First-principles data

CuZnGaS3 [C222] / r2SCAN / bulk modulus K: 84 GPa
MnFe4B2P [I4/mcm] / r2SCAN / bulk modulus K: 193 GPa
Mg3MoN4 [P21/m] / r2SCAN / bulk modulus K: 106 GPa
Pb5SnO8 [P2_12_12] / r2SCAN+rVV10 / bulk modulus K: 45 GPa